DFT results

crystal; space group; method; remark; elastic constant C11 [GPa]; elastic constant C12 [GPa]; elastic constant C13 [GPa]; elastic constant C33 [GPa]; elastic constant C44 [GPa]
tetragonal Rh2AgGa3; P4/mmm, no. 123; SevenNet-l3i5 (machine-learned potential); doubtful: it relaxed to a cell whose proportions differ from the given one's by over 8%; 151.5; 124.0; 124.2; 162.3; -36.85